{"formula": "a single Ir adatom at a close-packed step of Ag(100)", "xc": "r2SCAN+rVV10", "remark": "this method missed its lab check on metal adatoms; the adatom is metastable, as it's lower once it enters or rearranges the surface", "ΔE_ads at the bottom of the step, from the free atom (negative for exothermic adsorption) [eV]": -4.437}
{"formula": "a single Ta adatom at a close-packed step of Rh(100)", "xc": "RPBE", "remark": "the same calculation in r2SCAN+rVV10 missed its lab check on metal adatoms", "ΔE_ads at the bottom of the step, from the free atom (negative for exothermic adsorption) [eV]": -8.450}